aqueous conversion of [TiO(C2H3O2)(OH)2(H2O)2]⁻ (distorted octahedral, singlet, ligand bound by 1 carboxyl O) to [Ti(C2H3O2)(OH)4]⁻ (trigonal bipyramidal, singlet, ligand bound by 1 carboxyl O), balanced by liquid water; ligand, in any protonation state: acetate / r²SCAN-D4/SMD//B3LYP-D4 with no outer waters (remark: not checked against measurements) / ΔG° at 25 °C -15.9 kJ/mol
Si(100)-(2×1):H with H–Si–Si–H dimers, C atom (in C5H13O2Si; bonded to 2 H, C and Si) of the adsorbed product of the step Si-H* + Si(nPr)(OMe)3 → Si-Si(nPr)(OMe)2* + MeOH, surface coverage 0.85 nm⁻² / HSE06 ΔSCF on r²SCAN+rVV10 geometries (remark: not checked against measurements; the product may have lower forms) / core-level C 1s binding-energy shift (relative to C bonded to 2 H, C and Si in gaseous Si(nPr)(OMe)3) -0.96 eV
tetragonal BTO (No. 99), substitutional Al on the Ti site (Al_Ti), dopant-favourable growth limit, (Δμ_Al, Δμ_Ti) = (-7.01, -8.88) eV with respect to the elements / r²SCAN with HSE06 band edges + a polaron self-interaction correction (remark: the perfect host is probably unstable at 0 K; not checked against measurements) / formation energy in the 0 charge state with the Fermi level at the valence band maximum 1.64 eV
reaction between adsorbed cyclo[C(CH(CH2)(CH3))CHCC(CH3)(O)CHCH] and adsorbed O that yields adsorbed cyclo[C(CH(CH2)2)CHCC(CH3)(O)CHCH] and OH on Ru(10-15) / harmonic transition-state theory on optB88-vdW//rev-vdW-DF2 (remark: the same calculation in rev-vdW-DF2 missed its lab check on barriers) / log10 of the forward rate constant in s⁻¹ at 200 °C, per site at unit coverages -6.3 / log10 of the forward rate constant in s⁻¹ at 300 °C, per site at unit coverages -3.0 / log10 of the forward rate constant in s⁻¹ at 400 °C, per site at unit coverages -0.8 / log10 of the reverse reaction rate per site in s⁻¹ at unit coverages and 300 °C 1.1
amorphous HfO2 film surface with an areal OH density of 6.7/nm², reaction [C5H7O2]* + Ru(EtCp)2 → EtCp* + [C5H7O2]Ru(EtCp)* (Ru(EtCp)2 = bis(ethylcyclopentadienyl)ruthenium) at a full inhibitor layer of acetylacetone (enol) (bound by Hacac + OH* → C5H7O2* + H2O; 3.3 per nm²), 1.19 nm² surface unit cell, gas-phase pressure of 10 Pa / transition-state theory on rev-vdW-DF2//r²SCAN+rVV10 (remark: not checked against measurements; crowded by its periodic images; from a constrained structure, not a true saddle; one patch of a glass that a learned potential made; the final products' energy is unknown; with estimated vibrations) / log10 of the net rate per site in s⁻¹ at 150 °C, ignoring competing reactions -47.7 / log10 of the net rate per site in s⁻¹ at 250 °C, ignoring competing reactions -39.0 / log10 of the net rate per site in s⁻¹ at 350 °C, ignoring competing reactions -33.0
hydroxylated α-Al2O3(0001), with 15.3 bridging OH per nm², reaction O-MoF5* + H2O → O-MoF4(OH)* + HF (co-reactant's ligand exchange; following O-H* + MoF6 → O-MoF5* + HF; the grafted Mo is bonded to one O of the surface), 1.37 nm² cell / transition-state theory on HSE06-D3(BJ)//r²SCAN+rVV10 (remark: r2SCAN+rVV10 missed its lab check on barriers; the saddle may be that of another motion) / log₁₀ of the first-order rate constant for reaction from the adsorbed state, in s⁻¹, at 300 °C 2.5 / log₁₀ of the first-order rate constant for reaction from the adsorbed state, in s⁻¹, at 400 °C 3.6
reaction [SiO2(OH)2]²⁻ + C3H4O4 ⇌ [Si(C3H2O4)(OH)4]²⁻ in aqueous solution, ligand, in any protonation state: malonate / ωB97M-V/SMD//B3LYP-D4 with 12 explicit outer waters plus a DLPNO-CCSD(T) correction found without them (remark: not checked against measurements, and ωB97M-V/SMD's mean absolute error on binding constants is 1.8 log units; a species often fell apart among outer waters) / common logarithm of the reaction equilibrium constant at 25 °C 5.7
B + As system (two neutral atoms in free space), lowest-energy electronic solution found, vs. two non-interacting atoms / scalar-relativistic PBE0 (remark: not checked against measurements) / pair potential V(r) at r = 1.4 Å 1.101 eV / pair potential V(r) at r = 1.5 Å -0.828 eV / pair potential V(r) at r = 1.6 Å -2.066 eV
Rh adatom on the (100) surface of fcc Rh, ideal bulk-truncated surface / PBEsol + transition-state theory with r²SCAN vibrations (remark: the same calculation in r2SCAN missed its lab check) / log10 of the defect diffusion coefficient in cm²/s at 300 °C -11.6 / log10 of the thickness–diffusivity product δD_s for surface diffusion in cm³ s⁻¹ at 100 °C -36.0 / log10 of the thickness–diffusivity product δD_s for surface diffusion in cm³ s⁻¹ at 300 °C -26.9 / log10 of the thickness–diffusivity product δD_s for surface diffusion in cm³ s⁻¹ at 400 °C -24.4
the gas-phase dissociative ionization e⁻ + CH3CHFCH3 → CH3CHFCH2⁺ (rearranged) + H + 2 e⁻, parent molecule: 2-fluoropropane / r²SCAN-D4//ωB97X-D3(BJ) / minimum energy thermochemically required for the reaction at 0 K 11.00 eV
amorphous indium-zinc oxide (1:2 In:Zn), 24 In atoms, pristine, quenched model 1 / HSE06 on r²SCAN geometries (remark: such values missed their lab check, which had only other elements; a learned potential made the glass) / all-site mean magnitude of C_Q (e²qQ/h) for ¹¹⁵In 216 MHz / mean absolute ¹¹⁵In C_Q of the 13 InO5 sites 222 MHz / mean absolute ¹¹⁵In C_Q of the 11 InO6 sites 209 MHz
amorphous carbon-doped silicon oxide (SiCOH) with a methyl/Si molar ratio of two thirds (represented by Si27C18O45H54), one H2O molecule, at the bottleneck in one periodic cell, closest contact 2.07 Å between H of the gas and O of the glass, opening centred 1.61 Å from the nearest atom of the undisturbed structure / r²SCAN on r²SCAN+rVV10 geometries (remark: not checked against measurements; the glass is a bond-switching model; a lower path may be missing) / overall permeation barrier along the optimal minimum-energy path (MEP) through the glass, referenced to the isolated gas species -0.01 eV / diffusion activation energy E_D (maximum along the most favourable pathway through the glass, measured from the most stable site) 0.29 eV
W (110), bare, reaction Hf(MeCp)2Me(OMe) → Hf(MeCp)2(OMe)* + Me* (Hf(MeCp)2Me(OMe) = methoxo(methyl)bis(methylcyclopentadienyl)hafnium) at a full inhibitor layer of (dimethylamino)trimethylsilane (bound by SiMe3(NMe2) → SiC5H14N* + ½ H2; 2.0 per nm²), 1.48 nm² surface unit cell, gas-phase pressure of 10 Pa / transition-state theory on rev-vdW-DF2//r²SCAN+rVV10 (remark: not checked against measurements; a product has no bond to the surface, and might desorb; an unconfirmed saddle; the inhibitors move aside, over an unknown barrier; with estimated vibrations) / log10 of the net rate per site in s⁻¹ at 150 °C, ignoring competing reactions -20.4 / log10 of the net rate per site in s⁻¹ at 250 °C, ignoring competing reactions -17.5 / log10 of the net rate per site in s⁻¹ at 350 °C, ignoring competing reactions -16.6
gaseous Mn(SiH3)(CO)5 / ωB97M-V//PBE0-D3(BJ) / ground-spin-state multiplicity 1
reaction Ta(CH3C(CH2)(CH3)N)* → Ta* + CH3C(CH2)(CH3)N* on N-terminated ε-TaN(10-11) / harmonic transition-state theory on rev-vdW-DF2 (remark: this method missed its lab check on barriers) / base-10 logarithm of the forward reaction rate constant in s⁻¹ at 200 °C 0.9 / base-10 logarithm of the forward reaction rate constant in s⁻¹ at 300 °C 3.0 / base-10 logarithm of the forward reaction rate constant in s⁻¹ at 400 °C 4.4 / log10 of the reverse reaction rate per site in s⁻¹ at unit coverages and 300 °C 9.3
diffusion of the Si self-interstitial along the (101) twin boundary in C54 TiSi2, taking a as the shortest and c as the longest cell axis / RPBE (remark: not checked against measurements; may depend on the cell's width) / activation energy for migration along [-101] 0.32 eV / migration barrier along the easiest direction, referenced to bulk 0.24 eV / migration barrier in the easiest direction minus the bulk's, plus the segregation energy 0.51 eV